1. amorphous Si–Al–Zr–B–O–N (21.1 at.% Si, 8.9 at.% Al, 3.7 at.% Zr, 3.3 at.% B, 52.9 at.% O and 10.1 at.% N): r2SCAN with HSE06's shift (remark: a learned potential made the glass) calculated Tauc bandgap E_g 4.26 eV, refractive index (633 nm) 1.672
2. amorphous Hf–Y–O (23.6 at.% Hf, 11.6 at.% Y and 64.7 at.% O): r2SCAN with HSE06's shift (remark: a learned potential made the glass) calculated Tauc bandgap E_g 5.45 eV, refractive index (633 nm) 2.062
3. amorphous Ti–Ta–O (18.7 at.% Ti, 12.5 at.% Ta and 68.8 at.% O): r2SCAN with HSE06's shift (remark: a learned potential made the glass) calculated Tauc bandgap E_g 4.15 eV, refractive index (633 nm) 2.260
4. amorphous B–Zn–Mg–O (23.4 at.% B, 12.8 at.% Zn, 7.9 at.% Mg and 55.8 at.% O): r2SCAN with HSE06's shift (remark: a learned potential made the glass) calculated Tauc bandgap E_g 4.87 eV, refractive index (633 nm) 1.668
5. amorphous Ge32Si10Te58: r2SCAN with HSE06's shift (remark: a learned potential made the glass; this method failed a lab check: Tauc gap, between like materials) calculated Tauc bandgap E_g 0.583 eV
6. amorphous Sb17As11Ge10S62: r2SCAN with HSE06's shift (remark: a learned potential made the glass; this method failed a lab check: Tauc gap, between like materials) calculated Tauc bandgap E_g 2.21 eV
7. amorphous Y–Sr–Hf–O (17.4 at.% Y, 15.8 at.% Sr, 8.3 at.% Hf and 58.5 at.% O): r2SCAN with HSE06's shift (remark: a learned potential made the glass) calculated Tauc bandgap E_g 4.89 eV, refractive index (633 nm) 1.927
8. amorphous Hf–La–Y–Zr–O (12.6 at.% Hf, 8.6 at.% La, 7.6 at.% Y, 7.2 at.% Zr and 64 at.% O): r2SCAN with HSE06's shift (remark: a learned potential made the glass) calculated Tauc bandgap E_g 5.35 eV, refractive index (633 nm) 2.066